{"compound": "Ni3Bi", "space_group": "I4/mmm, #139", "method": "PET-OMat-S (machine-learned potential)", "lowest optical phonon at the zone centre (negative if imaginary) [cm⁻¹]": 90.44}
{"compound": "SbGaO3", "space_group": "R3m, #160", "method": "MACE-MPA-0 (machine-learned potential)", "lowest optical phonon at the zone centre (negative if imaginary) [cm⁻¹]": 167.0}
{"compound": "PuFe3B2", "space_group": "P6/mmm, #191", "method": "PBEsol", "remark": "doubtful", "lowest optical phonon at the zone centre (negative if imaginary) [cm⁻¹]": 110.3}
{"compound": "Heusler UNi2In", "system": "(001)-plane biaxial strain: +2.4%", "method": "PBEsol", "lowest optical phonon at the zone centre (negative if imaginary) [cm⁻¹]": -57.49}
{"compound": "BaPbHgO2Cl2", "space_group": "Cm, #8", "method": "MACE-MPA-0+D3(BJ) (machine-learned potential)", "lowest optical phonon at the zone centre (negative if imaginary) [cm⁻¹]": 52.34}
{"compound": "Ca4Ni4Ga", "space_group": "C2/m, #12", "method": "PBEsol", "lowest optical phonon at the zone centre (negative if imaginary) [cm⁻¹]": 87.85}
{"compound": "SrGaSiH", "space_group": "P3m1", "system": "+2.4% biaxial strain in the (10-10) plane, other dimensions held", "method": "SOGGA", "lowest optical phonon at the zone centre (negative if imaginary) [cm⁻¹]": 122.8}
{"compound": "IrCo6", "space_group": "R-3m, #166", "method": "SevenNet-l3i5 (machine-learned potential)", "lowest optical phonon at the zone centre (negative if imaginary) [cm⁻¹]": 51.78}